Calculated properties

Q: What does v2-sregTM give for ordered Cd0.75Hg0.25S in #38 (under biaxial strain of +1.5% in the (010) plane)?
A: The median optical transition energy E_med is 5.065 eV.

Q: What does HSE06+D3 give for sulfur(IV) oxide in #41?
A: The distance from sulfur to the furthest atom in its first coordination sphere is 1.423 Å.